First-principles data

## orthorhombic scandium gold nitride Sc7Au3N2 (Cmmm)
DFT (r2SCAN) results
3d orbital population per Sc atom (occupied states): 1.8
barycentre of the filled part of the Sc 3d band referenced to the Fermi energy: -2.06 eV
5d orbital population per Au atom (occupied states): 9.5
barycentre of the filled part of the Au 5d band referenced to the Fermi energy: -4.64 eV
2p orbital population per N atom (occupied states): 4.3
barycentre of the filled part of the N 2p band referenced to the Fermi energy: -4.25 eV

## YAlGe2 (I4/mmm)
DFT (r2SCAN) results
4d orbital population per Y atom (occupied states): 2.2
barycentre of the filled part of the Y 4d band referenced to the Fermi energy: -2.79 eV
3p orbital population per Al atom (occupied states): 2.0
barycentre of the filled part of the Al 3p band referenced to the Fermi energy: -5.59 eV
4s orbital population per Ge atom (occupied states): 1.4
barycentre of the filled part of the Ge 4s band referenced to the Fermi energy: -8.44 eV

## orthorhombic Lu-Ni-Ga compound Lu6Ni2Ga (Immm)
DFT (r2SCAN) results
4s orbital population per Ga atom (occupied states): 1.1
barycentre of the filled part of the Ga 4s band referenced to the Fermi energy: -6.44 eV
4p orbital population per Ga atom (occupied states): 2.6
barycentre of the filled part of the Ga 4p band referenced to the Fermi energy: -2.05 eV

## hexagonal Sc-Ni-Ru compound Sc2Ni3Ru (P63/mmc)
DFT (r2SCAN) results
3d orbital population per Sc atom (occupied states): 1.9
barycentre of the filled part of the Sc 3d band referenced to the Fermi energy: -2.31 eV
3d orbital population per Ni atom (occupied states): 8.8
barycentre of the filled part of the Ni 3d band referenced to the Fermi energy: -2.15 eV
4d orbital population per Ru atom (occupied states): 7.6
barycentre of the filled part of the Ru 4d band referenced to the Fermi energy: -2.59 eV

## orthorhombic cesium lithium bismuth antimonide Cs2Li4BiSb (Pmm2)
r²SCAN+rVV10 results
5p orbital population per Cs atom (occupied states): 6.0
Cs 5p-band center vs. VBM (occupied states): -9.80 eV
6s orbital population per Bi atom (occupied states): 1.7
Bi 6s-band center vs. VBM (occupied states): -9.71 eV
6p orbital population per Bi atom (occupied states): 4.8
Bi 6p-band center vs. VBM (occupied states): -1.13 eV

## Zr2AuAl (I4/mmm)
DFT (r2SCAN) results
4d orbital population per Zr atom (occupied states): 3.2
barycentre of the filled part of the Zr 4d band referenced to the Fermi energy: -1.82 eV
5d orbital population per Au atom (occupied states): 9.5
barycentre of the filled part of the Au 5d band referenced to the Fermi energy: -5.20 eV
3p orbital population per Al atom (occupied states): 2.4
barycentre of the filled part of the Al 3p band referenced to the Fermi energy: -2.55 eV

## triclinic C14H10N6 (P-1)
r²SCAN+rVV10 results
2p orbital population per C atom (occupied states): 2.8
C 2p-band center vs. VBM (occupied states): -4.79 eV
1s orbital population per H atom (occupied states): 0.7
H 1s-band center vs. VBM (occupied states): -5.61 eV
2p orbital population per N atom (occupied states): 3.3
N 2p-band center vs. VBM (occupied states): -3.90 eV

## orthorhombic Zr-Pt-Ga compound ZrPtGa2 (Cmcm)
DFT (r2SCAN) results
4d orbital population per Zr atom (occupied states): 3.0
barycentre of the filled part of the Zr 4d band referenced to the Fermi energy: -2.79 eV
5d orbital population per Pt atom (occupied states): 8.9
barycentre of the filled part of the Pt 5d band referenced to the Fermi energy: -4.50 eV
4s orbital population per Ga atom (occupied states): 1.0
barycentre of the filled part of the Ga 4s band referenced to the Fermi energy: -7.84 eV

## triclinic ReHCl6 (P-1)
r²SCAN+rVV10 results
5d orbital population per Re atom (occupied states): 4.8
Re 5d-band center vs. VBM (occupied states): -3.73 eV
1s orbital population per H atom (occupied states): 0.5
H 1s-band center vs. VBM (occupied states): -6.79 eV
3p orbital population per Cl atom (occupied states): 5.3
Cl 3p-band center vs. VBM (occupied states): -2.91 eV

## Rh5GeSi2 (Pbam)
DFT (r2SCAN) results
4d orbital population per Rh atom (occupied states): 8.4
barycentre of the filled part of the Rh 4d band referenced to the Fermi energy: -3.04 eV
4s orbital population per Ge atom (occupied states): 1.3
barycentre of the filled part of the Ge 4s band referenced to the Fermi energy: -10.05 eV
4p orbital population per Ge atom (occupied states): 2.7
barycentre of the filled part of the Ge 4p band referenced to the Fermi energy: -4.57 eV

## hexagonal La-Cu-Ga compound LaCu2Ga3 (P6/mmm)
DFT (r2SCAN) results
5d orbital population per La atom (occupied states): 2.3
barycentre of the filled part of the La 5d band referenced to the Fermi energy: -2.63 eV
4f orbital population per La atom (occupied states): 0.2
barycentre of the filled part of the La 4f band referenced to the Fermi energy: -1.87 eV
3d orbital population per Cu atom (occupied states): 9.7
barycentre of the filled part of the Cu 3d band referenced to the Fermi energy: -3.64 eV

## tetragonal cobalt nickel indium carbide Co2NiInC (P4/mmm)
DFT (r2SCAN) results
5p orbital population per In atom (occupied states): 2.4
barycentre of the filled part of the In 5p band referenced to the Fermi energy: -4.15 eV
2p orbital population per C atom (occupied states): 3.5
barycentre of the filled part of the C 2p band referenced to the Fermi energy: -5.64 eV

## orthorhombic cesium uranium oxide CsU2O6 (Imma)
r²SCAN+U results
5p orbital population per Cs atom (occupied states): 6.0
Cs 5p-band center vs. VBM (occupied states): -7.79 eV
6d orbital population per U atom (occupied states): 1.6
U 6d-band center vs. VBM (occupied states): -3.99 eV
5f orbital population per U atom (occupied states): 2.4
U 5f-band center vs. VBM (occupied states): -2.22 eV

## Zr10Ge7 (P-31m)
DFT (r2SCAN) results
4d orbital population per Zr atom (occupied states): 3.1
barycentre of the filled part of the Zr 4d band referenced to the Fermi energy: -1.78 eV
4s orbital population per Ge atom (occupied states): 1.3
barycentre of the filled part of the Ge 4s band referenced to the Fermi energy: -8.70 eV
4p orbital population per Ge atom (occupied states): 3.0
barycentre of the filled part of the Ge 4p band referenced to the Fermi energy: -2.62 eV

## tetragonal Ti-Fe-Al compound TiFe6Al (P4/mmm)
DFT (r2SCAN) results
3d orbital population per Ti atom (occupied states): 3.0
barycentre of the filled part of the Ti 3d band referenced to the Fermi energy: -2.34 eV
3d orbital population per Fe atom (occupied states): 6.8
barycentre of the filled part of the Fe 3d band referenced to the Fermi energy: -2.67 eV
3p orbital population per Al atom (occupied states): 2.6
barycentre of the filled part of the Al 3p band referenced to the Fermi energy: -4.05 eV

## monoclinic C7H5N3O (P21/c)
r²SCAN+rVV10 results
2p orbital population per C atom (occupied states): 2.6
C 2p-band center vs. VBM (occupied states): -4.90 eV
1s orbital population per H atom (occupied states): 0.6
H 1s-band center vs. VBM (occupied states): -5.95 eV
2p orbital population per O atom (occupied states): 4.4
O 2p-band center vs. VBM (occupied states): -4.46 eV